Simulation summary

Crystal, Symmetry, Case, Method, Remark, Result, expt.
TaNbC2, P-6m2, -, PET-OMAD-S (machine-learned potential), -, formation energy per atom -0.44 eV/atom, -
MgTiO3, C2/m, "neutral Ti vacancy, 30-atom cell, from the pure elements", r²SCAN, -, defect formation enthalpy ΔH_f 15.21 eV, -
NiCu5O8, R-3m, -, PBEsol, doubtful: it includes the strain energy of another functional's geometry, ΔE_mix vs. Fd-3m Ni3O4 and Fd-3m Cu3O4 -41.46 meV per atom, -
ordered W0.5Mo0.5O3, Pm, "sheet, 1-layer", SCAN, doubtful, conduction band minimum below the vacuum level 7.17 eV, -
ordered PbSe0.25S0.75, Pm-3m, -, PBE, -, Debye temperature (elastic) 214.2 K, -
Pd4S, P-42_1c, -, MACE-MPA-0 (machine-learned potential), -, volume per atom 15.0 A^3/atom, -
Ag, -, "(001) film, t ≈ 10 Å, outermost Ag atoms replaced with Au", PBE, -, avg. NN distance r_NN 2.916 Å; separation of the outermost nuclei along the surface normal 8.254 Å; distance from a substituent to the closest unsubstituted atom of the slab 2.911 Å, -
NiBaS2, P4/nmm, -, PBE, doubtful, electronic density of states near the Fermi level (within about 0.2 eV) 0.556 states/eV per atom, -
Zn3SSe2, P3m1, "As dopant on a S site, 1/4 substitution", LDA, doubtful, M_tot per cell 0.193 μ_B; highest spin magnetic moment among all atomic sites 0.059 μ_B, -
Cd2MgSeTe2, P3m1, "(11-20) surface plane, 6.7 Å slab", HSE06@PBE, -, valence band maximum below the vacuum level 5.94 eV, -
BaAsBr, Cc, -, PET-OMat-S (machine-learned potential), -, formation energy per atom -1.03 eV/atom, -
defect chalcopyrite In2CdSe4, I-4, "neutral In on the Cd site, 35-site supercell", r²SCAN, -, mean outward NN displacement Δr around the defect 0.000 Å; maximum atomic displacement in the host lattice 0.049 Å, -
Sc2InN3, P-3m1, "(10-10) surface, 11.3 Å film", HSE06, -, conduction band minimum below the vacuum level 3.29 eV, -
Pt2LaSi, R-3m, -, PBEsol, -, electronic density of states near the Fermi level (within about 0.4 eV) 0.492 states/eV per atom, -
PbCdSe2, R-3m, "neutral Pb vacancy, 28-atom cell, from the pure elements", LDA, doubtful: it includes the strain energy of another functional's geometry, defect formation enthalpy ΔH_f 2.12 eV, -
Ta2NbC3, I4/mmm, -, PBE, -, volume per atom 11.2 A^3/atom, -
rock salt YbTe, -, "(001) surface plane, 15.6 Å slab", HSE03, 4f levels left out, valence band maximum below the vacuum level 5.07 eV, -
ReV3S8, -, sheet, PBE, -, conduction band minimum below the vacuum level 5.78 eV, -
VSiC2, P3m1, -, r²SCAN, -, a-axis length 3.114 Å; length of lattice vector c 10.38 Å, -
ordered Ge0.5Si0.5P, Cm, "(010) surface plane, 3.5 Å slab", LDA, -, valence band maximum below the vacuum level 5.07 eV, -
AlGa4As4Sb, Cm, -, MACE-MPA-0 (machine-learned potential), -, formation energy per atom -0.32 eV/atom, -
GeSiC, P3m1, "(11-20) surface plane, 8.3 Å slab", PET-OMAD-S (machine-learned potential), -, γ_surf 0.95 J m⁻², -
ordered NbAs0.5P0.5, Imm2, "(010) surface plane, 5.1 Å slab", PBE, doubtful: it includes the strain energy of another functional's geometry, γ_surf 2.47 J m⁻², -
B3 ZnO, -, "(110) surface plane, 9.7 Å slab", HSE06@PBE, -, calculated lowest direct bandgap 2.796 eV, "bulk ZnO (zinc blende, F-43m): band gap 3.27 eV"
GeSb2Te4, R3m, "Mg dopant on a Sb site (site 2 of 2), 1/8 substitution", r²SCAN+rVV10, -, substitution energy -1.76 eV, -
Cu3Al2, -, "(001) film, about 10 Å thick ({103} on the underlying tetragonal axes), with Co for the outermost Al", PW91, -, electron spin polarization in an energy window around E_F -50.45 %; highest spin magnetic moment among all atomic sites 1.189 μ_B, -
hexagonal close-packed Zn, -, "(10-10) surface plane, 13.7 Å slab", PBE+D3, -, electronic density of states near the Fermi level (within about 0.4 eV) 0.271 states/eV per atom, -
MgZn5O6, P3m1, "Ga substituting for Zn (site 2 of 5), 1 in 15", r²SCAN, -, substitution energy 0.09 eV, -
Ga2TlLa3In3, P3, "Ge dopant on a Ga site (next to 3 In and 6 La), 1/6 substitution", PBE, -, substitution energy -0.31 eV, -
In3Ni2, P-3m1, "(0001) surface plane, 10.6 Å slab", PBEsol, -, electronic density of states near the Fermi level (within about 0.2 eV) 0.470 states/eV per atom, -
SnP, P-3m1, "(11-20) surface, 4.2 Å film", PBE, -, avg. NN distance r_NN 2.377 Å; slab thickness d between the centres of the outermost atoms 2.523 Å; minimum atomic pair distance r_min 2.167 Å, -
Re18SeN5, P2, intermediate pair configuration, PBEsol, doubtful, pair association energy (negative favors association) -0.495 eV, -